DFT results

According to r2SCAN on HSE06 geometries, a Si–Ti defect pair (Si_{Hf}–Ti_{Hf}) in HfO2 (Pca21) (charge +1, spin 1/2, about C1 symmetry, nucleus: Hf with 7 O at 2.08 to 2.25 Å, 3.64 Å from the atom with the most spin) (remark: a lower, rearranged state exists; the electron may be partly the host's own; the isotropic part lacks core polarization) has an isotropic component of the ¹⁷⁷Hf hyperfine tensor of -8.50 MHz and a ¹⁷⁷Hf anisotropic hyperfine parameter b (A∥ = a + 2b) of 0.18 MHz. According to DD-PBE0 on HSE06 geometries, F on O's site next to N on O's site in HfZrO4 (Pc) (polar orthorhombic phase, Hf and Zr in alternate (001) planes, charge +1, spin 1/2, on the O site with 1 Hf and 2 Zr at a mean 2.11 Å and the O site with 2 Hf and 1 Zr at a mean 2.11 Å, about C1 symmetry, nucleus: Hf with 5 O at 2.04 to 2.20 Å, 1 N at 2.17 Å and 1 F at 2.31 Å, 2.17 Å from the atom with the most spin) (remark: this charge is never the stable one; the isotropic part lacks core polarization) has an isotropic component of the ¹⁷⁷Hf hyperfine tensor of -16.8 MHz and a ¹⁷⁷Hf anisotropic hyperfine parameter b (A∥ = a + 2b) of -0.72 MHz. According to PBEsol on HSE06 geometries, an Al–H defect pair (Al_{Si}–H_{i}) in zircon-type HfSiO4 (charge +1, spin 1/2, about C1 symmetry, nucleus: Hf with 8 O at 2.05 to 2.31 Å, 2.2 Å from the atom with the most spin) (remark: the isotropic part lacks core polarization) has an isotropic component of the ¹⁷⁷Hf hyperfine tensor of -9.29 MHz and a ¹⁷⁷Hf anisotropic hyperfine parameter b (A∥ = a + 2b) of -0.39 MHz. According to HSE06 hybrid DFT, a Ca–Hf defect pair (Ca_{Al}–Hf_{Al}) in 2H-AlN (charge -1, spin 1/2, about C1 symmetry, nucleus: Hf with 5 N at 2.01 to 2.89 Å, part of the defect and with the most spin) (remark: hardly checked against measurements for such a metal; the orbital term is left out, and may be large; the isotropic part lacks core polarization) has an isotropic component of the ¹⁷⁷Hf hyperfine tensor of 128 MHz and a ¹⁷⁷Hf anisotropic hyperfine parameter b (A∥ = a + 2b) of 21.1 MHz. According to HSE06 hybrid DFT, a Hf–Hf defect pair (Hf_{Al}–Hf_{Al}) in sapphire (Al2O3) (charge -1, spin 1/2, about Ci symmetry, nucleus: Hf with 6 O at 2.07 to 2.21 Å, part of the defect and with the most spin, mean of 2 alike) (remark: hardly checked against measurements for such a metal; the orbital term is left out, and may be large; the isotropic part lacks core polarization) has an isotropic component of the ¹⁷⁷Hf hyperfine tensor of 15.3 MHz and a ¹⁷⁷Hf anisotropic hyperfine parameter b (A∥ = a + 2b) of -8.75 MHz. According to PBEsol on HSE06 geometries, a Hf–P defect pair (Hf_{Si}–P_{Si}) in low quartz (SiO2) (charge 0, spin 1/2, about C1 symmetry, nucleus: Hf with 5 O at 1.91 to 2.82 Å, part of the defect, 3.17 Å from the atom with the most spin) (remark: this charge is never the stable one; the isotropic part lacks core polarization) has an isotropic component of the ¹⁷⁷Hf hyperfine tensor of 6.32 MHz and a ¹⁷⁷Hf anisotropic hyperfine parameter b (A∥ = a + 2b) of 0.28 MHz.